Computed values

α-cristobalite SiO2(101) with 4.9 single silanols per nm², reaction O-Hf(C5H5)(NMe2)2* + H2 → O-HfH(C5H5)(NMe2)* + HNMe2 (co-reactant's ligand exchange; following O-H* + HfCp(NMe2)3 → O-Hf(C5H5)(NMe2)2* + HNMe2; the grafted Hf is bonded to one O of the surface), 1.63 nm² cell / transition-state theory on rev-vdW-DF2//r²SCAN+rVV10 (remark: r2SCAN+rVV10 missed its lab check on barriers; a lower path may exist) / log10 of the rate of crossing the barrier in s⁻¹ (from the gas at 1 Torr, per free site, 100 °C): -10.9 / log10 of the rate of crossing the barrier in s⁻¹ (from the gas at 1 Torr, per free site, 200 °C): -7.8 / log10 of the rate of crossing the barrier in s⁻¹ (from the gas at 1 Torr, per free site, 300 °C): -5.7 / log10 of the rate of crossing the barrier in s⁻¹ (from the gas at 1 Torr, per free site, 400 °C): -4.3
Si(001)-2x1:H, reaction Si3H8(g) + H* → Si2H5* + SiH4(g) (exchange with a surface group; the molecule's Si atom gives one of its own H atoms to the leaving group, and takes the surface's) at a surface Ge atom next to Si, 2.36 nm² cell / transition-state theory on rev-vdW-DF2//r²SCAN+rVV10 (remark: not checked against measurements) / log10 of the rate of crossing the barrier in s⁻¹ (from the gas at 1 Torr, per free site, 400 °C): -8.5 / log10 of the rate of crossing the barrier in s⁻¹ (from the gas at 1 Torr, per free site, 600 °C): -6.2 / log10 of the rate of crossing the barrier in s⁻¹ (from the gas at 1 Torr, per free site, 800 °C): -4.7 / log10 of the rate of crossing the barrier in s⁻¹ (from the gas at 1 Torr, per free site, 1000 °C): -3.6 / log10 of the rate constant of crossing the barrier in s⁻¹ (from the adsorbed state, 400 °C): 0.5 / log10 of the rate constant of crossing the barrier in s⁻¹ (from the adsorbed state, 600 °C): 3.4